Formula; Case; Theory; Lowest methyl ligand spin population (Hirshfeld); Highest Hirshfeld spin population on one methyl ligand
gaseous BHMe2⁺; doublet, cation of: dimethylborane; ωB97X-D3(BJ); 0.06; 0.48